First-principles data

PBEsol ΔSCF on r2SCAN+rVV10 geometries gives a surface Cu atom (bonded to 8 Cu, and to C and W of the adsorbate; 0.1 Å above the adsorbate-free surface's top heavy atom; one of 4 alike) beside reacted W(CO)6 (split into C5O5W (on Cu) and CO (on Cu)) on bare Cu(100) (coverage 0.99 per nm²) (remark: its lab check passed, but had no case like this; other products may be lower) a Cu 2p3/2 binding energy (referenced to the Fermi level, calibrated to one measured line) of 932.79 eV and a Cu 2p3/2 binding energy shift relative to the substrate peak of -0.03 eV.